DFT results

crystal & space group & case & theory & remark & result \\
\hline
a-In-Ga-O (cation ratio In:Ga = 3:1) & - & In atom (neighbours O at 2.12, 2.13, 2.27 and 2.34 Å; H at 1.69 Å; nearest metal In at 3.23 Å; 1.69 Å from the defect) at interstitial H (charge -1; as H on metal; nearest metals In at 1.7 Å, Ga at 2.3 Å, In at 3.0 Å, Ga at 3.2 Å and Ga at 3.2 Å) & r2SCAN meta-GGA & not checked against measurements; a learned potential made the glass; the structure isn't a minimum in HSE06; usually not the lowest form at this charge; includes a lasting rearrangement of the glass; without the cell's charged background, about 0.2 eV higher per unit of positive charge; with the core hole its sign may differ & ΔE$_B$(In 1s, initial state) with respect to the pristine-film In average 0.22 eV; initial-state In 1s core-level shift (CLS) from the same atom's binding energy in the pristine structure -0.35 eV \\
the aqueous cleavage of the Si-O bond of Si(OH)3-OSO2OH (a cluster model of SiO2 in sulfuric acid) by H3PO4 & - & 3 further explicit waters, etchant at 1 mol/L, associative path & ωB97M-V/SMD//B3LYP-D4 & this method missed its lab check & gas-phase electronic energy component of the Gibbs free energy of activation at 25 °C -1.7 kJ/mol; continuum solvation contribution to the Gibbs energy of activation at 25 °C 36.7 kJ/mol; vibrational zero-point term in the activation Gibbs energy at T = 25 °C 0.1 kJ/mol; finite-temperature enthalpy correction to the Gibbs free energy barrier (without ZPVE) at 25 °C -2.1 kJ/mol; entropic contribution (−TΔS‡) to the Gibbs free energy of activation at 25 °C 3.6 kJ/mol \\
SiO$_2$(101) (α-cristobalite, single SiOH: 4.9 nm⁻²) & - & Si atom (in Cl2HOSi; bonded to O and 2 Cl, and to O of the surface) of the adsorbed product of the step O-SiCl3* + H2O → O-SiCl2(OH)* + HCl (earlier: SiCl4 binds at O-H and loses Cl as HCl), adsorbed at a surface density of 0.61 × 10¹⁴ per cm² & r2SCAN+rVV10 & the product may have lower forms & Si-O bond distance 1.62 Å; smallest bond length d(Si–Cl) 2.02 Å; longest Si-Cl bond distance 2.03 Å; adsorbate–surface Si–O bond length 1.60 Å; height above the topmost non-hydrogen atom of the adsorbate-free surface 1.2 Å \\
amorphous-phase Nb$_2$O$_5$ & - & reaction Nb-O + H2O → Nb-OH + H-O of one molecule with one Nb-O bond, single typical site: bond length 1.91 Å, Nb under attack with 5 O neighbors, departing O with 2 Nb neighbors and a bond angle of 151° & transition-state theory on r2SCAN+rVV10 & not checked against measurements; a learned potential made the glass; other bonds change too; the search is unsure in glasses with a metal; the attacked bond doesn't fully break; no tunnelling or back reaction & log10 per-bond rate (s⁻¹, equilibrated with 1 bar of gas, 400 °C) 1.7; log10 per-bond rate (s⁻¹, equilibrated with 1 bar of gas, 900 °C) 3.2 \\
low-density a-InGaZnO$_4$ model with ρ = 5.53 g·cm⁻³ & - & Ga atom (bonded to 4 O; 3.08 Å from the defect) at interstitial H (charge -1; as H on metal; nearest metals Zn at 1.7 Å, Ga at 1.8 Å, Zn at 2.2 Å, Ga at 2.9 Å and Ga at 3.1 Å) & HSE06 on r2SCAN geometries & such values missed their lab check; a learned potential made the glass; usually not the lowest form at this charge & gallium-71 quadrupolar coupling C_Q 18.7 MHz \\
adsorption system SiH$_2$OC(CF$_3$)(CHC(CF$_3$)(O)) on copper (111) & - & - & rev-vdW-DF2 & this method missed its lab check; some starts fell apart, so it may be short-lived & formation energy referenced to gas-phase H$_2$O, CH$_4$, SiH$_4$, HF and H$_2$ 8.55 eV \\
F ingress at the Si-terminated (111) face of TiSi$_2$ (C54) & - & axes a < b < c, 1.5 F atoms/nm², from its most stable site on the surface to that up to 2.15 Å deep & RPBE on rescaled rev-vdW-DF2 geometries & not checked against measurements; the clean surface is partly reconstructed & overall electronic energy barrier (w/o ZPVE) 3.41 eV \\
aqueous conversion of [La(HO2)(OH)(H2O)6]⁺ (distorted capped square antiprismatic, singlet, ligand bound by 1 O and 1 OH, protonated at coordinated O) to [La(HO2)(OH)(H2O)3]⁺ (trigonal prismatic, singlet, ligand bound by 1 O and 1 OH, protonated at coordinated O) & - & balanced by liquid water; ligand, in any protonation state: peroxide & PBE0-D3(BJ)/SMD//B3LYP-D4 with no outer waters & not checked against measurements & standard Gibbs free energy change at 25 °C -12.7 kJ/mol \\
clean (110) facet of Mo & - & reaction MoOCl4 → MoCl4* + O*, surface cell area 1.12 nm² & r2SCAN+rVV10 & a structure isn't fully relaxed; an unconfirmed saddle & lower bound on the magnitude of the imaginary vibrational frequency at the transition state 63 cm-1 \\
a-In-Ga-O (cation ratio In:Ga = 1:1) & - & In atom (neighbours O at 2.04, 2.08, 2.09, 2.22 and 2.29 Å; nearest metal Ga at 3.24 Å; 5.14 Å from the defect) at an O vacancy (charge +1; the missing O was bonded to 3 Ga; nearest metals Ga at 2.0 Å, Ga at 2.0 Å, Ga at 2.4 Å, In at 3.4 Å and Ga at 3.7 Å) & r2SCAN meta-GGA & a learned potential made the glass; it may ionize in a larger cell; this form is never the stable one in HSE06 & atomic s spin population ρ$_s$ in the PAW sphere 0.010 electrons; p component of the local spin magnetization in the PAW sphere 0.003 electrons; spin-up minus spin-down d occupation in the atom's PAW sphere 0.001 electrons \\
dissociation of adsorbed Al(C$_2$H$_5$)F$_2$ into Al(C$_2$H$_5$)F* and F* on Al-terminated RuAl(100) & - & - & r2SCAN+rVV10//rev-vdW-DF2 & the same calculation in rev-vdW-DF2 missed its lab check & E$_{TS}$ − E$_{IS}$, with the adsorbed reactant as initial state 1.27 eV; E$_a$,app (from the gas-phase reactant) -1.54 eV \\
FeSi-type ruthenium monosilicide & No. 198 & Al interstitial defect & HSE06 hybrid DFT & an unsure finite-size correction; a lower state may be missing; a less sure level; this method missed its lab check on levels & FWHM at 300 K of the luminescence from electron capture by a centre of charge +3 0.15 eV \\
substitutional Ni on the Al site at the Σ5(310)[001] symmetric tilt grain boundary of CsCl-type NiAl & - & areal solute density 1.29 atoms/nm² & RPBE & not checked against measurements & segregation energy relative to the equivalent site in bulk NiAl (negative if bound), most stable site -0.56 eV \\
β-Si$_3$N$_4$(0001) surface terminated with 6.0 NH$_2$ and 6.0 NH per nm² & - & band of the N-H stretch of weakly hydrogen-bonded NH bonded to two Si (one mode per cell) at the reacting site before the step N-MoF5* + NH3 → N-MoF4(NH2)* + HF (earlier: MoF6 binds at N-H and loses F as HF; one surface proton had also moved), 1.5 nm² surface cell & GGA-PBEsol & - & mean length of the bonds involved in the stretch 1.043 Å \\
lone hafnium adatom on suspended monolayer graphene with a carbon monovacancy & - & adsorption site, 71-atom periodic sheet & r2SCAN+rVV10 & - & E$_{vac}$ − E$_F$ on the atom's side 3.37 eV \\
AlF adsorbed on the Rh(111) surface & - & - & rev-vdW-DF2 & - & d$_{min}$(Al–Rh), adsorbate Al to surface Rh 2.46 Å; Al-F bond length of the adsorbed species 1.66 Å \\
h-boron nitride & - & S on the N site & DD-RSH-CAM & - & nearest-neighbour S–B distance, charge state +1 1.79 Å; off-centre displacement of the S atom at charge +1 0.75 Å; nearest-neighbour S–B distance, charge state 0 1.82 Å; off-centre displacement of the S atom at charge 0 0.97 Å; nearest-neighbour S–B distance, charge state -1 1.86 Å; off-centre displacement of the S atom at charge -1 1.17 Å \\
gas-phase reaction Lu(NMe2)3 → LuH(NMe2)2 + MeN=CH2 & - & - & r2SCAN-D4//PBE0-D3(BJ) & not checked against measurements & 298 K reaction enthalpy 188.1 kJ/mol \\
amorphous MoO3 with 4.1 OH per nm² (a model of molybdenum's native oxide) & - & bis(cyclopentadienyl)dimethylhafnium adsorbed, 1.46 nm² cell & r2SCAN+rVV10 & one patch of a glass that a learned potential made & change in the cell's dipole moment on adsorption (positive if its positive end points outward) 0.48 e Å; shift in the adsorption energy due to zero-point vibrations 0.04 eV; adsorption entropy from harmonic vibrational frequencies at 250 °C and 1 bar -197 J/(mol K) \\
Al2O3 on 4H-SiC(0001) & - & Al atom (bonded to 3 O at 1.80 to 1.88 Å and 1 C at 1.99 Å; 3.1 Å from the defect's centre; 0.9 Å into the amorphous Al2O3 from the interface at the C face (000-1) of 4H-SiC) at a C dangling bond (backed by three Si) (charge 0; spin moment 1 μB; 1.1 Å into the 4H-SiC from the interface at the C face (000-1) of 4H-SiC) in a stack & HSE06 ΔSCF & atoms' shifts narrowly missed their lab check; one small model of the interface; the mean of any spin-split line; the frozen core made Al's shifts 12% off in test molecules & Al 2p binding energy shift relative to the average inside the defect-free amorphous Al$_2$O$_3$ -0.40 eV \\
amorphous multicomponent oxide with In, Ga and Zn cations in a mole ratio of 4:2:3 & - & In atom (neighbours O at 2.12, 2.16, 2.19, 2.20, 2.30 and 2.60 Å; nearest metal In at 3.33 Å; 6.97 Å from the defect) at an O vacancy (charge +1; the missing O was bonded to 2 In and 2 Zn; nearest metals In at 2.0 Å, Zn at 2.2 Å, Zn at 2.6 Å, In at 3.2 Å and In at 3.5 Å) & HSE06 on r2SCAN geometries & a learned potential made the glass; it may ionize in a larger cell; this form is never the stable one in HSE06 & atomic s spin population ρ$_s$ in the PAW sphere 0.007 electrons; p component of the local spin magnetization in the PAW sphere 0.001 electrons; spin-up minus spin-down d occupation in the atom's PAW sphere 0.000 electrons \\
SiH3N(C(CH3)(NCH3))(CH3) adsorbed on Ni/Si-terminated NiSi(010) (axes b < a < c) & - & - & optB88-vdW//rev-vdW-DF2 & the same calculation in rev-vdW-DF2 missed its lab check on binding energies & free energy of adsorption with harmonic vibrational contributions at 200 °C and 10 Pa -0.38 eV; free energy of adsorption with harmonic vibrational contributions at 300 °C and 10 Pa -0.04 eV; free energy of adsorption with harmonic vibrational contributions at 400 °C and 10 Pa 0.29 eV \\
a regular Si-O bond near the interface of SiO2 on the polar faces of GaN & - & 1.3 Å into the amorphous SiO2 from interface 1, the Ga face, (0001), of GaN against SiO2, total charge 0, reaction: Si-O + HF → Si-F + H-O & r2SCAN + transition-state theory with a kT/h prefactor & one path at one site in one model; not checked against measurements & log₁₀ of the forward reaction rate (s⁻¹) including zero-point energy at 125 °C -11.4; log₁₀ of the forward reaction rate (s⁻¹) including zero-point energy at 400 °C -1.3; log10 k$_r$ (s⁻¹, ZPE-corrected, T = 125 °C) -15.0; log10 k$_r$ (s⁻¹, ZPE-corrected, T = 400 °C) -3.3 \\
chlorine transfer from adsorbed Ta(NH$_3$)Cl$_3$ to the N-terminated ε-TaN(10$\bar{1}$1) surface to form adsorbed Ta(NH$_3$)Cl$_2$ & - & - & r2SCAN+rVV10//rev-vdW-DF2 & this method puts whole depositions too far uphill & ΔE of reaction with adsorbates at infinite separation -0.55 eV \\
bare Pt(111) & - & reaction Hf(NMe2)4 → Hf(NMe2)3* + NMe2* (Hf(NMe2)4 = tetrakis(dimethylamido)hafnium), 1.07 nm² cell & r2SCAN+rVV10 & this method missed its lab check on barriers; a higher saddle may lie on the way; crowded by its periodic images; its electronic state is in doubt & activation energy from the adsorbed state 0.89 eV; energy of the transition state with respect to the separated reactants -3.38 eV \\
a proton bound to O at the 180° domain wall on (10-10) in wurtzite ZnO & - & the zigzag inversion boundary IDB*, charge +1, one defect per 101 Å² of wall & PBEsol on r2SCAN+rVV10 geometries & not checked against measurements; the defect partly reverses its neighbours; uncorrected for its images' field, which can attract the wall & binding energy between defect and domain wall, E$_b$ > 0 for attraction 0.351 eV; defect energy offset between the two domains, magnitude 0.000 eV \\
TiCl$_4$ adsorbed on the hydroxylated (1$\bar{1}$02) surface of α-Al$_2$O$_3$ carrying 4.1 terminal and 4.1 bridging OH per nm² & - & molecular adsorbate, areal density 0.82 nm⁻² & rev-vdW-DF2//r2SCAN+rVV10 & not checked against measurements; a bond of the surface opens & electronic adsorption energy ΔE$_{ads}$, exothermic negative -2.12 eV \\
aqueous [ZrBr(OH)3(H2O)2] & - & distorted octahedral, singlet & ωB97M-V/SMD//B3LYP-D4 with no outer waters & - & HOMO energy -9.685 eV; LUMO level (possibly a diffuse orbital) 0.482 eV; continuum solvation free energy ΔG$_{solv}$ -171.2 kJ/mol; total dipole μ$_{tot}$ 13.89 D \\
Σ3 (110) twist grain boundary in fluorite CoSi2 & - & - & r2SCAN + Landauer transport & this method missed its lab check on pure metals' clean boundaries & RA product 1.78 fΩ m²; mean electron reflectivity 58.7 %; conductance per area from the Landauer formula 0.3302 ×10¹⁵ S/m² \\
MoH2Cp2 adsorbed on Si-terminated hexagonal MoSi2(10-11) & - & - & detailed balance with unit sticking on r2SCAN+rVV10//rev-vdW-DF2 & the same calculation in rev-vdW-DF2 missed its lab check on binding energies & log10 of the rate constant for desorption in s⁻¹ at 200 °C 3.5; log10 of the rate constant for desorption in s⁻¹ at 300 °C 5.9; log10 of the rate constant for desorption in s⁻¹ at 400 °C 7.5 \\
EI fragmentation pathway PtBr + e⁻ → Pt⁺ + Br + 2e⁻ (gas phase) & - & - & CCSD(T)//ωB97X-D3(BJ) & not checked against measurements; includes a large, rough spin-orbit shift & thermochemical onset at 0 K 11.70 eV \\
monoclinic zirconia & No. 14 & oxygen divacancy (V$_{O}$–V$_{O}$), charge +1, spin 1/2, on the O site with 4 Zr at a mean 2.21 Å and the O site with 3 Zr at a mean 2.09 Å, about C1 symmetry, nucleus: Zr with 5 O at 2.03 to 2.23 Å, 3.47 Å from the atom with the most spin & HSE06 hybrid DFT & hardly checked against measurements for such a metal; much of the isotropic part may be the PAW potential's error; the isotropic part is numerically unsure by about 3 MHz; the orbital term is left out, and may be large; the isotropic part lacks core polarization & isotropic hyperfine parameter a for zirconium-91 -20.5 MHz \\